Simulation summary

Crystal  Symmetry  System  experiment  Method  Remark  Result
calcium gold silicide (CaAu3Si)  P4/nmm  (201) facet  -  r²SCAN  -  work function 4.09 eV
Er2RuIr3  P63/mmc  -  -  r²SCAN  4f moments left out  magnetic moment 0.00 μB/atom
Te17Se12  P1  (100) facet  -  r²SCAN+rVV10  perhaps lowered by a distortion  surface energy 0.21 J/m2
LiCaI3  P21/m  -  -  r²SCAN+rVV10  -  density 3.81 g/cm³; energy above competing phases 17 meV/atom; cohesive energy 3.26 eV/atom
β-K2SO4-type Ba2SiO4  -  -  formation enthalpy -544.8 kcal/mol, or -3.375 eV/atom  the RPA on formation and cohesion (on r²SCAN's orbitals)  -  formation energy by the RPA -3.30 eV per atom; cohesive energy by the RPA 5.86 eV per atom
tin selenide (Sn5Se7)  C2/m  -  -  G0W0 from HSE06 with spin-orbit coupling  -  inversion energy by G0W0 (negative if inverted) 0.96 eV; margin of the class by G0W0 0.96 eV
Ca4NiCo3Si8O24  P1  -  -  r²SCAN  -  density 3.78 g/cm³; energy above competing phases 10 meV/atom; cohesive energy 6.09 eV/atom
intermetallic FeCo3  Pm-3m  (221) facet  -  r²SCAN  -  surface energy 2.67 J/m2
Cu3TaTe4  P-43m  -  -  HSE  -  calculated least direct gap 2.25 eV; calculated band gap with spin-orbit coupling 1.60 eV
inverse perovskite Sc3InN  -  compare: mixture  -  LDA against the same mixture relaxed again  -  energy in LDA above the mixture of its competing phases -164 meV per atom
TaS  R-3m  -  -  r²SCAN+rVV10  -  magnetic moment 0.00 μB/atom
NaSnSbTe3  P3m1  -  -  r²SCAN+rVV10  -  bulk modulus 35 GPa
Bi3O2S3  I4/mmm  -  -  G0W0 from HSE06 with spin-orbit coupling  -  inversion energy by G0W0 (negative if inverted) 0.68 eV; margin of the class by G0W0 0.68 eV
Ti5Ge2Sb2  Cmce  -  -  r²SCAN  -  magnetic moment 0.00 μB/atom
manganese cobalt germanide (MnCo3Ge2)  P-3m1  -  -  r²SCAN  -  volume 11.7 Å³/atom
manganese tin oxide (Mn2Sn3O8)  C2/m  -  -  r²SCAN+U  -  gain of a spin spiral over the lowest collinear order 0.0 meV per magnetic atom; angle from collinear of the spiral's nearest spins that turn 0.00 °; twist of the spin spiral 0 ° per nm
cesium strontium niobium oxide (CsSr2Nb3O10)  P4/mmm  -  -  derived from DFT (r²SCAN)  -  band gap of the r2SCAN run from which G0W0 starts 2.04 eV
magnesium cadmium zinc telluride (MgCd2ZnTe4)  I-4  -  -  r²SCAN+rVV10  -  shear modulus 16 GPa; Young's modulus 42 GPa
Th3P4-type Nd3S4  -  -  formation enthalpy -388 kcal/mol, or -2.4 eV/atom (298 K)  r²SCAN  -  formation energy -2.34 eV/atom
dysprosium palladium germanide (Dy2PdGe)  P21/m  (012) facet  -  r²SCAN  -  work function 3.63 eV
Li2BaSiTe4  I-42m  -  -  r²SCAN  -  bulk modulus 28 GPa
Ga4GeSb2Se  I-4  -  -  r²SCAN  -  volume 26.2 Å³/atom
Ti3NbIn2C2  P3m1  -  -  r²SCAN+DMFT at 600 K with a fixed double counting, paramagnetic  -  paramagnet's gap by DMFT 0.0 eV; mass enhancement by DMFT 1.10; electronic heat capacity coefficient γ by DMFT, per formula unit 4.7 mJ/(mol K²); largest instantaneous local moment along one axis by DMFT 1.69 μB; paramagnet's largest lasting local moment along one axis by DMFT 0.10 μB
BaNdEuNbO6  P-1  -  -  r²SCAN  4f moments left out  magnetic moment 0.00 μB/atom